Computed values

We ran OFR2 on AlFe3 in I4/mmm, #139 (-2% isotropic strain within the (001) plane) and found that its electronic density of states near the Fermi level (within about 0.2 eV) is 0.776 states/eV per atom, its spin polarisation in the vicinity of the Fermi level is -57.47 % and its maximum atom-resolved spin moment is 2.334 μB. Experimentally, unstrained AlFe3 (D03, Fm-3m) has an ordered moment of 1.46 μB (for Fe, 298 K, A site, neutron diffraction).

We ran DFT-r2SCAN on AuZr4C2As in P-6m2, #187 (cell parameters taken from Ti4AuC2As) and found that its electronic density of states near the Fermi level (within about 0.2 eV) is 0.443 states/eV per atom.

When MoNi2Te6 in C2/m, #12 is calculated with rVV10 (remark: not the ground state; doubtful: the cells may differ in a second way, such as a distortion that only some of them made, so their differences needn't come from the stated change), the electronic density of states near the Fermi level (within about 0.2 eV) is 0.673 states/eV per atom and the maximum atom-resolved spin moment is 0.768 μB.

We ran DFT-PBEsol on ordered Sn0.5Ge2.5Pb in Pmm2, #25 (-2.25% uniaxial strain parallel to [001]) and found that its electronic density of states near the Fermi level (within about 0.2 eV) is 0.141 states/eV per atom, its energy difference ΔE with respect to the unstrained lattice is 2.135 meV/atom and its uniaxial stress σ (positive in tension) is -0.958 GPa.

When Sc2YGe4 in Immm, #71 (cell parameters taken from YSc2Si4) is calculated with rev-vdW-DF2, the electronic density of states near the Fermi level (within about 0.2 eV) is 0.324 states/eV per atom.

We ran OFR2 on CoIrMn6 in P4/mmm, #123 and found that its electronic density of states near the Fermi level (within about 0.2 eV) is 1.346 states/eV per atom.

We ran DFT-PBEsol on Ni4PdCo2Pt in Pmmm, #47 (+1% uniaxial strain parallel to [100]) and found that its electronic density of states near the Fermi level (within about 0.2 eV) is 1.452 states/eV per atom, its spin polarisation in the vicinity of the Fermi level is -76.41 %, its maximum atom-resolved spin moment is 1.787 μB, its energy difference ΔE with respect to the unstrained lattice is 0.600 meV/atom and its uniaxial stress σ (positive in tension) is 1.722 GPa.

We ran TM on TiMoSSe3 in Pm, #6 (cell parameters taken from HfTiSSe3) and found that its electronic density of states near the Fermi level (within about 0.2 eV) is 0.562 states/eV per atom, its spin polarisation in the vicinity of the Fermi level is 45.22 % and its maximum atom-resolved spin moment is 1.314 μB.

When Mg7Sn in P-6m2 is calculated with vdW-DF2 (remark: doubtful), the electronic density of states near the Fermi level (within about 0.2 eV) is 0.445 states/eV per atom.

We ran AM05+U+SOC on RuLiSi2O6 in R3, #146 and found that its electronic density of states near the Fermi level (within about 0.2 eV) is 0.506 states/eV per atom, its maximum atom-resolved spin moment is 0.751 μB and its maximum absolute site-resolved orbital moment m_orb is 0.112 μB.

We ran r2SCAN+D3(BJ) on TaSe2 in Fmm2, #42 (under biaxial strain of +2% in the (010) plane, other dimensions fixed) and found that its electronic density of states near the Fermi level (within about 0.2 eV) is 0.809 states/eV per atom, its Fermi-surface average of vF is 2.591 10⁵ m/s, its energy difference ΔE with respect to the unstrained lattice is 12.09 meV/atom and its ⟨σ∥⟩ (tension positive) is 4.147 GPa.

We ran DFT-PBEsol on IrMo in R-3m, #166 and found that its electronic density of states near the Fermi level (within about 0.2 eV) is 0.807 states/eV per atom, its Fermi-surface average of vF is 6.380 10⁵ m/s and its relative energy E_rel (reference: Pmma structure) is 219.0 meV/atom.

We ran DFT-PBEsol on ZnNiCo2Sc4 in R-3m, #166 and found that its electronic density of states near the Fermi level (within about 0.2 eV) is 0.695 states/eV per atom, its VRH shear modulus G is 47.73 GPa, its polycrystalline Young's modulus (Hill) is 125.8 GPa, its single-crystal elastic constant C11 is 178.8 GPa, its single-crystal elastic constant C12 is 86.46 GPa and its single-crystal elastic constant C13 is 81.60 GPa.

When CuCaAsF in P4/nmm, #129 (-0.5% uniaxial strain parallel to [100]) is calculated with DFT-PBEsol, the electronic density of states near the Fermi level (within about 0.2 eV) is 0.367 states/eV per atom, the energy difference ΔE with respect to the unstrained lattice is 0.017 meV/atom and the uniaxial stress σ (positive in tension) is -0.359 GPa.

When merenskyite (PdTe2) (under +2.25% shear between [0001] and [1-100]) is calculated with DFT-HSE06, the electronic density of states near the Fermi level (within about 0.2 eV) is 0.371 states/eV per atom, the Fermi-surface average of vF is 6.650 10⁵ m/s, the energy difference ΔE with respect to the unstrained lattice is 1.265 meV/atom and the shear component of the stress tensor is 0.656 GPa.

We ran WC on Al3NiPt2 in P-4m2, #115 (4 GPa) and found that its electronic density of states near the Fermi level (within about 0.2 eV) is 0.496 states/eV per atom.